Calculated properties

Ti4GaC2Sb in P-6m2 by r2SCAN meta-GGA => interband part of Im ε(ω) at a photon energy of 0.5 eV 79, interband part of Im ε(ω) at a photon energy of 0.75 eV 49, interband part of Im ε(ω) at a photon energy of 1 eV 34, interband part of Im ε(ω) at a photon energy of 1.25 eV 28, interband part of Im ε(ω) at a photon energy of 1.5 eV 26, interband part of Im ε(ω) at a photon energy of 2 eV 17
YAgAs2 in P4/nmm by r2SCAN meta-GGA => interband part of Im ε(ω) at a photon energy of 3 eV 10, interband part of Im ε(ω) at a photon energy of 5 eV 8.0
Ta₂V in Cmcm, no. 63 by r2SCAN meta-GGA => interband part of Im ε(ω) at a photon energy of 0.5 eV 64, interband part of Im ε(ω) at a photon energy of 0.75 eV 51, interband part of Im ε(ω) at a photon energy of 1 eV 47, interband part of Im ε(ω) at a photon energy of 1.25 eV 45, interband part of Im ε(ω) at a photon energy of 1.5 eV 42, interband part of Im ε(ω) at a photon energy of 2 eV 36
ZrNi₄Cu in F4̄3m, no. 216 by r2SCAN meta-GGA => interband part of Im ε(ω) at a photon energy of 0.5 eV 34, interband part of Im ε(ω) at a photon energy of 0.75 eV 96, interband part of Im ε(ω) at a photon energy of 1 eV 57, interband part of Im ε(ω) at a photon energy of 1.25 eV 42, interband part of Im ε(ω) at a photon energy of 1.5 eV 45, interband part of Im ε(ω) at a photon energy of 2 eV 21
Ti₄ZnAlC₂ in P6̄m2, no. 187 by r2SCAN meta-GGA => interband part of Im ε(ω) at a photon energy of 0.5 eV 33, interband part of Im ε(ω) at a photon energy of 0.75 eV 25, interband part of Im ε(ω) at a photon energy of 1 eV 31, interband part of Im ε(ω) at a photon energy of 1.25 eV 24, interband part of Im ε(ω) at a photon energy of 1.5 eV 20, interband part of Im ε(ω) at a photon energy of 2 eV 13
ScCo₂RuB in P4/mmm, no. 123 by r2SCAN meta-GGA => interband part of Im ε(ω) at a photon energy of 0.5 eV 20, interband part of Im ε(ω) at a photon energy of 0.75 eV 20, interband part of Im ε(ω) at a photon energy of 1 eV 25, interband part of Im ε(ω) at a photon energy of 1.25 eV 30, interband part of Im ε(ω) at a photon energy of 1.5 eV 26, interband part of Im ε(ω) at a photon energy of 2 eV 25
MnNiGa₂ in P4/mmm, no. 123 by r2SCAN meta-GGA => interband part of Im ε(ω) at a photon energy of 0.5 eV 33, interband part of Im ε(ω) at a photon energy of 0.75 eV 24, interband part of Im ε(ω) at a photon energy of 1 eV 20, interband part of Im ε(ω) at a photon energy of 1.25 eV 16, interband part of Im ε(ω) at a photon energy of 1.5 eV 15, interband part of Im ε(ω) at a photon energy of 2 eV 16
CoRhIr in P3m1, no. 156 by r2SCAN meta-GGA => interband part of Im ε(ω) at a photon energy of 3 eV 17, interband part of Im ε(ω) at a photon energy of 5 eV 5.4
La₂Pd₃AuZn₄ in P4̄m2, no. 115 by r2SCAN meta-GGA => interband part of Im ε(ω) at a photon energy of 3 eV 8.1, interband part of Im ε(ω) at a photon energy of 5 eV 4.6
CaCuAu in C2/m, no. 12 by r2SCAN meta-GGA => interband part of Im ε(ω) at a photon energy of 0.5 eV 65, interband part of Im ε(ω) at a photon energy of 0.75 eV 36, interband part of Im ε(ω) at a photon energy of 1 eV 20, interband part of Im ε(ω) at a photon energy of 1.25 eV 14, interband part of Im ε(ω) at a photon energy of 1.5 eV 14, interband part of Im ε(ω) at a photon energy of 2 eV 18
PdCu₂Zn₈ in Imm2, no. 44 by r2SCAN meta-GGA => interband part of Im ε(ω) at a photon energy of 0.5 eV 129, interband part of Im ε(ω) at a photon energy of 0.75 eV 58, interband part of Im ε(ω) at a photon energy of 1 eV 29, interband part of Im ε(ω) at a photon energy of 1.25 eV 18, interband part of Im ε(ω) at a photon energy of 1.5 eV 17, interband part of Im ε(ω) at a photon energy of 2 eV 17
La₄ScTe₅ in R3̄m, no. 166 by r2SCAN+rVV10 => interband part of Im ε(ω) at a photon energy of 3 eV 2.2, interband part of Im ε(ω) at a photon energy of 5 eV 9.5
CaYAuIn in P4mm, no. 99 by r2SCAN meta-GGA => interband part of Im ε(ω) at a photon energy of 0.5 eV 58, interband part of Im ε(ω) at a photon energy of 0.75 eV 52, interband part of Im ε(ω) at a photon energy of 1 eV 32, interband part of Im ε(ω) at a photon energy of 1.25 eV 18, interband part of Im ε(ω) at a photon energy of 1.5 eV 13, interband part of Im ε(ω) at a photon energy of 2 eV 13
Ca3Zn3In in C2/m by r2SCAN meta-GGA => interband part of Im ε(ω) at a photon energy of 0.5 eV 94, interband part of Im ε(ω) at a photon energy of 0.75 eV 52, interband part of Im ε(ω) at a photon energy of 1 eV 32, interband part of Im ε(ω) at a photon energy of 1.25 eV 25, interband part of Im ε(ω) at a photon energy of 1.5 eV 19, interband part of Im ε(ω) at a photon energy of 2 eV 10
Pd5Pt2Zn4 in C2/m by r2SCAN meta-GGA => interband part of Im ε(ω) at a photon energy of 3 eV 10, interband part of Im ε(ω) at a photon energy of 5 eV 5.7
NbPd5Al in P4/mmm by r2SCAN meta-GGA => interband part of Im ε(ω) at a photon energy of 0.5 eV 24, interband part of Im ε(ω) at a photon energy of 0.75 eV 26, interband part of Im ε(ω) at a photon energy of 1 eV 31, interband part of Im ε(ω) at a photon energy of 1.25 eV 24, interband part of Im ε(ω) at a photon energy of 1.5 eV 23, interband part of Im ε(ω) at a photon energy of 2 eV 37
Ca₃Rh₂Ga₄ in C2/m, no. 12 by r2SCAN meta-GGA => interband part of Im ε(ω) at a photon energy of 3 eV 8.3, interband part of Im ε(ω) at a photon energy of 5 eV 4.8
Ba2SrPd4Sb3 in P-4m2 by r2SCAN+rVV10 => interband part of Im ε(ω) at a photon energy of 0.5 eV 37, interband part of Im ε(ω) at a photon energy of 0.75 eV 20, interband part of Im ε(ω) at a photon energy of 1 eV 15, interband part of Im ε(ω) at a photon energy of 1.25 eV 13, interband part of Im ε(ω) at a photon energy of 1.5 eV 16, interband part of Im ε(ω) at a photon energy of 2 eV 9.3
SrRhIrAs₂ in I4̄m2, no. 119 by r2SCAN meta-GGA => interband part of Im ε(ω) at a photon energy of 0.5 eV 25, interband part of Im ε(ω) at a photon energy of 0.75 eV 18, interband part of Im ε(ω) at a photon energy of 1 eV 14, interband part of Im ε(ω) at a photon energy of 1.25 eV 17, interband part of Im ε(ω) at a photon energy of 1.5 eV 13, interband part of Im ε(ω) at a photon energy of 2 eV 11
AlB2-type MnB2 in P6/mmm by r2SCAN meta-GGA => interband part of Im ε(ω) at a photon energy of 0.5 eV 64, interband part of Im ε(ω) at a photon energy of 0.75 eV 48, interband part of Im ε(ω) at a photon energy of 1 eV 36, interband part of Im ε(ω) at a photon energy of 1.25 eV 29, interband part of Im ε(ω) at a photon energy of 1.5 eV 24, interband part of Im ε(ω) at a photon energy of 2 eV 16
Pd₅SnP in P4/mmm, no. 123 by r2SCAN meta-GGA => interband part of Im ε(ω) at a photon energy of 3 eV 11, interband part of Im ε(ω) at a photon energy of 5 eV 6.2
Si2Te in Cmcm by r2SCAN+rVV10 => interband part of Im ε(ω) at a photon energy of 3 eV 7.3, interband part of Im ε(ω) at a photon energy of 5 eV 13
CaAu₄Cd₂ in I4/mmm, no. 139 by r2SCAN meta-GGA => interband part of Im ε(ω) at a photon energy of 0.5 eV 37, interband part of Im ε(ω) at a photon energy of 0.75 eV 34, interband part of Im ε(ω) at a photon energy of 1 eV 32, interband part of Im ε(ω) at a photon energy of 1.25 eV 31, interband part of Im ε(ω) at a photon energy of 1.5 eV 28, interband part of Im ε(ω) at a photon energy of 2 eV 23
CuGa₂Al₆ in Immm, no. 71 by r2SCAN meta-GGA => interband part of Im ε(ω) at a photon energy of 3 eV 20, interband part of Im ε(ω) at a photon energy of 5 eV 4.1
CaAu₄ZnIn₂ in R3̄m, no. 166 by r2SCAN meta-GGA => interband part of Im ε(ω) at a photon energy of 0.5 eV 66, interband part of Im ε(ω) at a photon energy of 0.75 eV 50, interband part of Im ε(ω) at a photon energy of 1 eV 42, interband part of Im ε(ω) at a photon energy of 1.25 eV 26, interband part of Im ε(ω) at a photon energy of 1.5 eV 21, interband part of Im ε(ω) at a photon energy of 2 eV 23
Ca₂Pt₂Si in Fdd2, no. 43 by r2SCAN meta-GGA => interband part of Im ε(ω) at a photon energy of 3 eV 7.0, interband part of Im ε(ω) at a photon energy of 5 eV 6.1
ScRu₂Sn₂ in Pmmn, no. 59 by r2SCAN meta-GGA => interband part of Im ε(ω) at a photon energy of 3 eV 12, interband part of Im ε(ω) at a photon energy of 5 eV 11
Au₂Al₂Sn in I4/mmm, no. 139 by r2SCAN meta-GGA => interband part of Im ε(ω) at a photon energy of 3 eV 10, interband part of Im ε(ω) at a photon energy of 5 eV 4.2
AgCd₂GaSe₂S₂ in Pm, no. 6 by r2SCAN+rVV10 => interband part of Im ε(ω) at a photon energy of 0.5 eV 1.5, interband part of Im ε(ω) at a photon energy of 0.75 eV 1.5, interband part of Im ε(ω) at a photon energy of 1 eV 1.3, interband part of Im ε(ω) at a photon energy of 1.25 eV 1.3, interband part of Im ε(ω) at a photon energy of 1.5 eV 1.3, interband part of Im ε(ω) at a photon energy of 2 eV 1.6
CaGaSn in P6₃/mmc, no. 194 by r2SCAN meta-GGA => interband part of Im ε(ω) at a photon energy of 0.5 eV 1.8, interband part of Im ε(ω) at a photon energy of 0.75 eV 3.6, interband part of Im ε(ω) at a photon energy of 1 eV 6.3, interband part of Im ε(ω) at a photon energy of 1.25 eV 10, interband part of Im ε(ω) at a photon energy of 1.5 eV 19, interband part of Im ε(ω) at a photon energy of 2 eV 30
NbFeCoIn in F4̄3m, no. 216 by r2SCAN meta-GGA => interband part of Im ε(ω) at a photon energy of 0.5 eV 49, interband part of Im ε(ω) at a photon energy of 0.75 eV 22, interband part of Im ε(ω) at a photon energy of 1 eV 23, interband part of Im ε(ω) at a photon energy of 1.25 eV 22, interband part of Im ε(ω) at a photon energy of 1.5 eV 24, interband part of Im ε(ω) at a photon energy of 2 eV 22
CaAgGa₄ in Cmcm, no. 63 by r2SCAN meta-GGA => interband part of Im ε(ω) at a photon energy of 0.5 eV 89, interband part of Im ε(ω) at a photon energy of 0.75 eV 96, interband part of Im ε(ω) at a photon energy of 1 eV 82, interband part of Im ε(ω) at a photon energy of 1.25 eV 58, interband part of Im ε(ω) at a photon energy of 1.5 eV 40, interband part of Im ε(ω) at a photon energy of 2 eV 27